Crystal; Space group; System; Functional; Remark; Calculated bandgap [eV]; experiment
SrSn2S3; I4/mmm; -; DFT (LDA); doubtful; 0.0; -
TiSi2-type titanium digermanide; -; +1% biaxial strain parallel to (001); r2SCAN+SOC; -; 0.0; unstrained TiGe2 (Fddd): band gap = 0 eV (metallic, no gap)
Al4P3As; P-4m2; biaxially strained by +2% in the (001) plane, cell otherwise fixed; hybrid DFT (HSE06); -; 2.2; -
ZrRu2Si; Fm-3m; -; WC; -; 0.2; -
Mg2Nb2Se7; C2/m; -; DFT (r2SCAN); -; 0.4; -
HfTiGe4; Amm2; +2.4% biaxial strain in the (001) plane; HISS+SOC; -; 0.0; -
low cristobalite (silica); -; -1% biaxial strain parallel to (100); r2SCANh; -; 7.2; unstrained SiO2 (phase not stated): band gap = 9.0 eV (indirect)
Sc2InN3; I4/mmm; biaxially strained by +2.25% in the (001) plane, cell otherwise fixed; hybrid DFT (HSE06); -; 1.7; -